Calculated properties

Formula	Functional	Remark	Result
TiSi2(010) (Cmcm) grown on rhombohedral ScBO3(10-14)	r2SCAN+rVV10	this method failed a lab check: work of separation	work of separation 1.15 J/m²
trigonal Mg4Ta2O9(0001) grown on hexagonal Al5C3N(0001)	r2SCAN+rVV10	-	work of separation 0.92 J/m²; shortest distance across 2.06 Å; interface dipole -1.20 eV
rhombohedral Sr3P2O8(01-12) grown on tetragonal CuAlS2(110)	r2SCAN+rVV10	-	work of separation 1.18 J/m²; shortest distance across 1.80 Å; interface dipole -2.32 eV
cubic TiTc(100) grown on cubic CdTe(100)	r2SCAN+rVV10	this method failed a lab check: work of separation	work of separation 2.51 J/m²
Fm-3m GdSb(100) on Pnma BaCl2(100)	r2SCAN+rVV10	this method failed a lab check: work of separation	work of separation 0.60 J/m²
film of K(110) on BeAl2O4(100) (olivine type)	r2SCAN+rVV10	this method failed a lab check: a work of adhesion's change between two substrates	work of separation 1.16 J/m²; work of adhesion (at most twice the metal's surface energy) 0.26 J/m²; contact angle 0 degrees
R3m MoS2(0001) on Fm-3m ScN(100)	r2SCAN+rVV10	-	work of separation 0.52 J/m²; shortest distance across 3.03 Å; interface dipole 0.67 eV
cubic GaP(100) grown on orthorhombic Rh2O3(100)	r2SCAN+rVV10	-	work of separation 2.55 J/m²; shortest distance across 2.04 Å; interface dipole -0.13 eV
monoclinic Cu2GeSe3(010) grown on cubic BP(110)	r2SCAN+rVV10	-	work of separation 1.27 J/m²; shortest distance across 2.04 Å; interface dipole -0.51 eV
tetragonal SrGa4(101) grown on hexagonal LaCu2(10-10)	r2SCAN+rVV10	-	work of separation 2.68 J/m²; shortest distance across 2.43 Å; contact potential 0.27 eV
tetragonal TiAlN2(001) [rock salt (100)] grown on orthorhombic AuSn4(010)	r2SCAN+rVV10	-	work of separation 1.57 J/m²; shortest distance across 2.50 Å; contact potential -2.72 eV
R3m GeTe(11-20) on I-42d CuGaTe2(110)	r2SCAN+rVV10	-	work of separation 0.70 J/m²; shortest distance across 2.64 Å; interface dipole -0.01 eV
Fm-3m ScAs(100) on Pnma Sb2S3(100)	r2SCAN+rVV10	this method failed a lab check: work of separation	work of separation 0.49 J/m²
cubic ZnSe(110) grown on tetragonal InGaP2(100) [zincblende (110)]	r2SCAN+rVV10	-	work of separation 1.44 J/m²; shortest distance across 2.32 Å; interface dipole -0.16 eV
cubic TiIr3(111) grown on hexagonal BeO(0001)A	r2SCAN+rVV10	this method failed a lab check: work of separation	work of separation 2.32 J/m²
orthorhombic PbO(100) grown on orthorhombic GeS(100)	r2SCAN+rVV10	-	work of separation 0.34 J/m²; shortest distance across 3.69 Å; interface dipole -0.19 eV
film of In(101) on TiSi-terminated Ti5Si3(0001) (Mn5Si3 type)	r2SCAN+rVV10	-	work of separation 1.73 J/m²; work of adhesion (at most twice the metal's surface energy) 1.03 J/m²; contact angle 0 degrees; spacing 2.31 Å
film of W(110) on MgF2(101) (rutile type)	r2SCAN+rVV10	this method failed a lab check: a work of adhesion's change between two substrates	work of separation 0.76 J/m²; work of adhesion (at most twice the metal's surface energy) 0.76 J/m²; contact angle 144 degrees
rhombohedral InSe(0001) grown on trigonal SrMg2As2(0001)	r2SCAN+rVV10	-	work of separation 0.32 J/m²; shortest distance across 2.88 Å; interface dipole 0.11 eV
monoclinic Nb2Se(100) grown on trigonal Se(10-10)	r2SCAN+rVV10	this method failed a lab check: work of separation	work of separation 1.76 J/m²
monoclinic MoO2(010) grown on rhombohedral MoS2(0001)	r2SCAN+rVV10	this method failed a lab check: work of separation	work of separation 0.22 J/m²
C2/m Sc2Si2O7(010) on R-3 MgPdF6(21-3-2)	r2SCAN+rVV10	-	work of separation 1.24 J/m²; shortest distance across 1.93 Å; interface dipole -1.35 eV
cubic Dy2O3(110) grown on SnSe(010) (Cmcm)	r2SCAN+rVV10	-	work of separation 0.74 J/m²; shortest distance across 2.21 Å; interface dipole -1.28 eV
cubic Ca2Ta2O7(110) grown on cubic BaSnO3(110)	r2SCAN+rVV10	-	work of separation 1.12 J/m²; shortest distance across 1.99 Å; interface dipole 0.02 eV